Simulation summary

## Si2GeSn (space group P3m1), neutral Sn vacancy, 36-atom cell
r²SCAN results
mean outward relaxation of the nearest neighbours around the defect: -0.493 angstrom
maximum host-atom displacement: 0.664 angstrom

## rhombohedral In₂PAs (space group R3m), V_P× defect (site 2 of 2), 32-atom cell
PBE results
mean outward relaxation of the nearest neighbours around the defect: -0.112 angstrom
maximum host-atom displacement: 0.368 angstrom

## rhombohedral InAlO₃ (space group R3c), In_Al× defect, 40-atom cell
PBE results
mean outward relaxation of the nearest neighbours around the defect: 0.163 angstrom
maximum host-atom displacement: 0.197 angstrom

## triclinic Sb₆STe₈ (space group P1̄), V_Sb× defect (next to 6 Te), 30-atom cell
PBE+D3(BJ) results
mean outward relaxation of the nearest neighbours around the defect: -0.123 angstrom
maximum host-atom displacement: 0.209 angstrom

## MnSe2 (space group Pa-3), neutral Mn vacancy, 24-atom cell
PBEsol results
mean outward relaxation of the nearest neighbours around the defect: 0.065 angstrom
maximum host-atom displacement: 0.069 angstrom

## Al3InP2Sb2 (space group P1), neutral P-on-Sb antisite (next to 4 Al), 32-atom cell
PBE results
mean outward relaxation of the nearest neighbours around the defect: -0.211 angstrom
maximum host-atom displacement: 0.234 angstrom

## hexagonal TaSiC₂ (space group P6₃mc), V_Si× defect, 32-atom cell
PBEsol results
mean outward relaxation of the nearest neighbours around the defect: 0.178 angstrom
maximum host-atom displacement: 0.185 angstrom

## hexagonal MgAu₂Al (space group P6₃/mmc), V_Al× defect, 32-atom cell
PBE results
mean outward relaxation of the nearest neighbours around the defect: 0.014 angstrom
maximum host-atom displacement: 0.088 angstrom

## MgCdZn2O4 (space group P3m1), neutral O vacancy (next to 3 Mg and 1 Zn), 32-atom cell
PBEsol results
mean outward relaxation of the nearest neighbours around the defect: -0.047 angstrom
maximum host-atom displacement: 0.294 angstrom

## orthorhombic GaAl₅As₆ (space group Pmm2), V_As× defect (site 2 of 4), 24-atom cell
PBEsol results
mean outward relaxation of the nearest neighbours around the defect: -0.253 angstrom
maximum host-atom displacement: 0.516 angstrom

## ZnCd3S4 (space group P-43m), neutral Zn vacancy, 32-atom cell
PBE results
mean outward relaxation of the nearest neighbours around the defect: 0.020 angstrom
maximum host-atom displacement: 0.051 angstrom

## Li4GeO4 (space group Cmcm), neutral Li vacancy (site 1 of 2), 36-atom cell
PBEsol results
mean outward relaxation of the nearest neighbours around the defect: 0.100 angstrom
maximum host-atom displacement: 1.181 angstrom

## orthorhombic HfO₂ (space group Pbca), V_Hf× defect, 24-atom cell
PBE results
mean outward relaxation of the nearest neighbours around the defect: 0.256 angstrom
maximum host-atom displacement: 0.517 angstrom

## rhombohedral InGaAsSb (space group R3m), Sb_Ga× defect, 52-atom cell
LDA results
mean outward relaxation of the nearest neighbours around the defect: 0.228 angstrom
maximum host-atom displacement: 0.326 angstrom

## cubic BaZrO₃ (space group Pm3̄m), Ba_Zr× defect, 35-atom cell
PBE results
mean outward relaxation of the nearest neighbours around the defect: 0.255 angstrom
maximum host-atom displacement: 1.519 angstrom

## cubic SnP, P_Sn× defect, 32-atom cell
PBE results
mean outward relaxation of the nearest neighbours around the defect: -0.111 angstrom
maximum host-atom displacement: 0.286 angstrom

## hexagonal KHgSb (space group P6₃/mmc), V_K× defect, 24-atom cell
PBEsol results
mean outward relaxation of the nearest neighbours around the defect: -0.028 angstrom
maximum host-atom displacement: 0.088 angstrom

## monoclinic Ti₈Si₇Ge (space group P2/m), Ge_Si× defect (site 2 of 5), 32-atom cell
PBE results
mean outward relaxation of the nearest neighbours around the defect: 0.035 angstrom
maximum host-atom displacement: 0.085 angstrom

## rhombohedral PbAl₂SnO₆ (space group R3), V_Sn× defect, 40-atom cell
r²SCAN results
mean outward relaxation of the nearest neighbours around the defect: 0.218 angstrom
maximum host-atom displacement: 0.387 angstrom

## trigonal HfZrSe₂Te₂ (space group P3̄m1), Zr_Hf× defect, 24-atom cell
r²SCAN+D3(BJ) results
mean outward relaxation of the nearest neighbours around the defect: 0.021 angstrom
maximum host-atom displacement: 0.021 angstrom

## orthorhombic Pb₄SnS₅ (space group Immm), V_S× defect (site 3 of 3), 30-atom cell
r²SCAN results
mean outward relaxation of the nearest neighbours around the defect: -0.075 angstrom
maximum host-atom displacement: 0.117 angstrom

## GaBP2 (space group R3m), neutral Ga vacancy, under +1% of biaxial strain in the (0001) plane ({111} on the underlying cubic axes), 28-atom cell
PBE results
mean outward relaxation of the nearest neighbours around the defect: -0.287 angstrom
maximum host-atom displacement: 0.402 angstrom

## Pb2ZrTiO6 (space group Imm2), neutral Zr-on-Ti antisite, 40-atom cell
PBE results
mean outward relaxation of the nearest neighbours around the defect: 0.083 angstrom
maximum host-atom displacement: 0.125 angstrom

## orthorhombic Ta₂WMoS₈ (space group Pmm2), V_S× defect (site 2 of 4), 24-atom cell
PBE+D3(BJ) results
mean outward relaxation of the nearest neighbours around the defect: 0.143 angstrom
maximum host-atom displacement: 0.301 angstrom

## tetragonal BaSrTi₂O₆ (space group P4mm), V_O× defect (site 1 of 4), 30-atom cell
PBE results
mean outward relaxation of the nearest neighbours around the defect: 0.135 angstrom
maximum host-atom displacement: 0.151 angstrom

## hexagonal Nb₃CN₂ (space group P6̄m2), V_Nb× defect (next to 3 C and 3 N), 24-atom cell
r²SCAN results
mean outward relaxation of the nearest neighbours around the defect: 0.116 angstrom
maximum host-atom displacement: 0.138 angstrom

## rhombohedral RuCoSi₂Sb₂ (space group R3m), Ru_Sb× defect (next to 1 Co, 3 Ru and 6 Si), 24-atom cell
PBEsol results
mean outward relaxation of the nearest neighbours around the defect: -0.111 angstrom
maximum host-atom displacement: 0.220 angstrom

## fluorite-type CoSi₂ (space group Fm3̄m), Co_Si× defect, 24-atom cell
LDA results
mean outward relaxation of the nearest neighbours around the defect: -0.017 angstrom
maximum host-atom displacement: 0.017 angstrom

## NbMoS2Se2 (space group P-6m2), neutral S vacancy, 24-atom cell
PBE+D3(BJ) results
mean outward relaxation of the nearest neighbours around the defect: 0.142 angstrom
maximum host-atom displacement: 0.345 angstrom

## In2Ga3AlAs6 (space group Pm), neutral As-on-In antisite (site 1 of 2), 24-atom cell
PBEsol results
mean outward relaxation of the nearest neighbours around the defect: -0.019 angstrom
maximum host-atom displacement: 0.101 angstrom

## CuPt-ordered InAlP₂, V_In× defect, 28-atom cell
PBE results
mean outward relaxation of the nearest neighbours around the defect: -0.242 angstrom
maximum host-atom displacement: 0.386 angstrom

## trigonal Ga₃AsSb₂ (space group P3m1), V_Sb× defect (site 1 of 2), 24-atom cell
PBEsol results
mean outward relaxation of the nearest neighbours around the defect: -0.268 angstrom
maximum host-atom displacement: 0.902 angstrom